{"compound": "amorphous Ga-Zn-O with Ga:Zn = 2:1", "system": "Zn atom (bonded to 3 O; 3.69 Å from the defect) at interstitial H (charge -1; as a hydroxyl; nearest metals Ga at 2.4 Å, Ga at 2.6 Å, Ga at 2.8 Å, Ga at 2.9 Å and Ga at 3.1 Å)", "method": "LAK on r2SCAN geometries", "remark": "such values missed their lab check; a learned potential made the glass; metals trap two of the electrons", "C_Q(⁶⁷Zn) [MHz]": 51.3}
{"compound": "amorphous Ga-Zn-O with Ga:Zn = 1:5", "system": "Zn atom (bonded to 4 O at 1.94 to 2.23 Å), non-defective cell, melt-quench realization 3", "method": "r2SCAN", "remark": "such values missed their lab check; a learned potential made the glass", "C_Q(⁶⁷Zn) [MHz]": 21.3, "quadrupole asymmetry parameter η": 0.40}
{"compound": "a-InGaZnO (In:Ga:Zn = 1:3:2)", "system": "Zn atom (bonded to 4 O; 3.50 Å from the defect) (the lower in coupling of 2 such) at an O vacancy with one H 3.8 Å away (charge -1; as H on metal; the missing O was bonded to 3 Ga; the metals nearest to the vacant site are Ga at 1.4 Å, In at 2.1 Å, Zn at 2.4 Å, Ga at 3.3 Å and Ga at 3.4 Å)", "method": "LAK on r2SCAN geometries", "remark": "such values missed their lab check; a learned potential made the glass; metals trap two of the electrons, and in HSE06 such forms are almost never as stable as charge +1", "C_Q(⁶⁷Zn) [MHz]": 14.6}
{"compound": "amorphous In-Zn-O with In:Zn = 1:5", "system": "Zn atom (bonded to 4 O; 3.97 Å from the defect) at an O vacancy holding one H (charge -1; as H on metal; the missing O was bonded to 4 Zn; nearest metals Zn at 1.7 Å, Zn at 1.8 Å, Zn at 1.9 Å, Zn at 2.1 Å and Zn at 3.2 Å)", "method": "LAK on r2SCAN geometries", "remark": "such values missed their lab check; a learned potential made the glass; it may ionize in a larger cell; metals trap two of the electrons, and in HSE06 such forms are almost never as stable as charge +1", "C_Q(⁶⁷Zn) [MHz]": 21.4}
{"compound": "amorphous Ga-Zn-O with Ga:Zn = 1:1", "system": "Zn atom (neighbours O at 1.88, 1.89 and 1.90 Å; nearest metal Zn at 2.80 Å; 2.51 Å from the defect) at an O vacancy (charge +2; the missing O was bonded to 2 Ga and 1 Zn; nearest metals Zn at 2.5 Å, Ga at 2.9 Å, Ga at 2.9 Å, Zn at 2.9 Å and Ga at 3.1 Å)", "method": "LAK on r2SCAN geometries", "remark": "such values missed their lab check; a learned potential made the glass; includes a lasting rearrangement of the glass", "C_Q(⁶⁷Zn) [MHz]": 52.1, "quadrupole asymmetry parameter η": 0.33}
{"compound": "amorphous In-Zn-O with In:Zn = 1:1", "system": "Zn atom (bonded to 5 O; to 4 O without the defect; 3.86 Å from the defect) at an O vacancy (charge +2; the missing O was bonded to 4 In; nearest metals In at 2.3 Å, In at 2.5 Å, In at 2.7 Å, In at 2.8 Å and Zn at 3.1 Å)", "method": "HSE06 on r2SCAN geometries", "remark": "such values missed their lab check; a learned potential made the glass; includes a lasting rearrangement of the glass", "C_Q(⁶⁷Zn) [MHz]": -21.8}
{"compound": "amorphous In-Zn-O with In:Zn = 1:2", "system": "Zn atom (bonded to 4 O at 1.96 to 2.01 Å) (the lower in coupling of 2 such), non-defective cell, melt-quench realization 6", "method": "HSE06 on r2SCAN geometries", "remark": "such values missed their lab check; a learned potential made the glass", "C_Q(⁶⁷Zn) [MHz]": -10.8}
{"compound": "amorphous In-Zn oxide (In:Zn = 1:3)", "system": "Zn atom (bonded to 4 O; 2.34 Å from the defect) at an O vacancy holding two H (charge +2; as one H on metal and a hydroxyl; the missing O was bonded to 1 In and 3 Zn; nearest metals In at 1.9 Å, Zn at 2.2 Å, Zn at 2.2 Å, Zn at 2.3 Å and In at 3.3 Å)", "method": "HSE06 on r2SCAN geometries", "remark": "such values missed their lab check; a learned potential made the glass", "C_Q(⁶⁷Zn) [MHz]": 29.4}
{"compound": "amorphous Ga-Zn-O with Ga:Zn = 1:2", "system": "Zn atom (bonded to 4 O at 1.89 to 2.02 Å) (the lower in coupling of 2 such), non-defective cell, melt-quench realization 7", "method": "HSE06 on r2SCAN geometries", "remark": "such values missed their lab check; a learned potential made the glass", "C_Q(⁶⁷Zn) [MHz]": -20.3}
{"compound": "a-InGaZnO (In:Ga:Zn = 1:3:6)", "system": "Zn atom (neighbours O at 1.88, 1.90 and 1.93 Å; nearest metal Zn at 2.84 Å; 2.27 Å from the defect) at an O vacancy (charge +2; the missing O was bonded to 1 Ga and 2 Zn; nearest metals Zn at 2.3 Å, Zn at 2.4 Å, Zn at 2.9 Å, Ga at 3.0 Å and Ga at 3.1 Å)", "method": "HSE06 on r2SCAN geometries", "remark": "such values missed their lab check; a learned potential made the glass; includes a lasting rearrangement of the glass", "C_Q(⁶⁷Zn) [MHz]": 47.9, "quadrupole asymmetry parameter η": 0.40}
{"compound": "a-InGaZnO (In:Ga:Zn = 2:3:1)", "system": "Zn atom (bonded to 4 O at 1.89 to 2.14 Å), non-defective cell, melt-quench realization 8", "method": "HSE06 on r2SCAN geometries", "remark": "such values missed their lab check; a learned potential made the glass", "C_Q(⁶⁷Zn) [MHz]": 27.0}
{"compound": "a-InGaZnO (In:Ga:Zn = 5:1:6)", "system": "Zn atom (bonded to 5 O; 2.47 Å from the defect) at interstitial H (charge +1; as a hydroxyl; nearest metals Zn at 2.5 Å, Zn at 2.5 Å, Zn at 2.5 Å, Zn at 2.6 Å and Zn at 2.8 Å)", "method": "LAK on r2SCAN geometries", "remark": "such values missed their lab check; a learned potential made the glass; includes a lasting rearrangement of the glass", "C_Q(⁶⁷Zn) [MHz]": 17.5}